| compound | case | functional | remark | energy of the adsorbed products relative to the separated reactants, with surface annealing [eV] |
|---|---|---|---|---|
| bare amorphous HfO2 substrate | reaction MoF6 → MoF5* + F*, cell footprint 1.19 nm² | r2SCAN+rVV10 | not checked against measurements; one patch of a glass that a learned potential made | -3.57 |